Computed values

crystal  system  functional  remark  result
W/o-Hf₀.₅Zr₀.₅O₂/W stack in short circuit ((001)-oriented Pca2_1 film, (110)-oriented metal)  8 cation planes thick, ordered alloy, bcc W strained to fit the film, abrupt single-domain model, polarization counted from cubic fluorite, with 1/2 O removed for each outermost cation at its top interface, polarized toward the top interface  TASK on r2SCAN+rVV10 geometries  the same calculation in HSE06 missed its lab check  electron barrier height for polarization directed away from the interface 1.84 eV; E_C − E_F at the interface that the polarisation points towards 1.31 eV; φ_Bp at the interface where P points from the electrode into the film 3.51 eV; hole SBH at the interface on the head side of the polarization vector 4.03 eV
Cu-for-W substitution in a freestanding 2H-phase WS₂ monolayer  -  r2SCAN+rVV10 + spin-orbit coupling  such values missed their lab check  ε(-/2-) − E_v 2.08 eV; E_c − ε(-/2-) -0.37 eV; ε(-1/-2) vs. vacuum -3.65 eV
aqueous cleavage of the Si-H bond of Si(SiH3)(PH2)(OH)-H (a cluster model of silicon with phosphorus) by OH⁻  3 additional explicit H₂O, etchant at 1 mol L⁻¹, associative reaction path  PBE0-D3(BJ)/SMD//B3LYP-D4  this method missed its lab check  largest free energy barrier at 25 °C measured from the reactants or any preceding minimum 58.9 kJ/mol; base-10 logarithm of the per-bond Eyring rate in s⁻¹ at 25 °C and an etchant concentration of 1 mol L⁻¹ 2.5
gaseous hydroxytrimethylsilane (SiMe3(OH))  Si atom (bonded to O and 3 C), isolated gas-phase molecule  r2SCAN on r2SCAN+rVV10 geometries  -  ground-state partial charge on Si from Bader analysis 2.92 e; net Bader charge of the core-ionized silicon atom, core-hole charge included 2.19 e
CH₂CH(a) → CH₂(a) + CH(a) on the rhodium (111) surface  -  RPBE//rev-vdW-DF2  not checked against measurements  reaction energy relative to isolated adsorbed species, without coadsorbate interactions -0.20 eV
the hcp Ru(0001) / 7.2 O atoms per nm² / CsCl-type RuAl(110) junction  listed from the bottom up, matched at 15:8 surface cells, strained by up to 2%, close-packed rows parallel  PBEsol  the same calculation in r2SCAN missed its lab check; an idealized interface; the parted faces rebuild; a lower structure may exist  W_sep (weakest cleavage plane) 2.67 J/m2
the gas-phase reaction Sc(iPrCp)3 → Sc(iPrCp)2 + iPrCp  -  ωB97M(2)//PBE0-D3(BJ)  not checked against measurements  bond dissociation enthalpy (BDE) at 298 K 322.5 kJ/mol
HfO₂:(Sc,Ta) in the polar Pca2₁ phase, on 3.12% and 3.12% of cation sites respectively  zero stress, one Hf₃₀ScTaO₆₄ SQS supercell, coherent switching, oxygen moving across the cation planes, Pbcm pathway  r2SCAN+rVV10  this method missed its lab check; real films switch at far lower fields  intrinsic switching field from the maximum slope of the energy path, forward 17.5 MV/cm; homogeneous-switching coercive field from the path's steepest slope, backward 17.5 MV/cm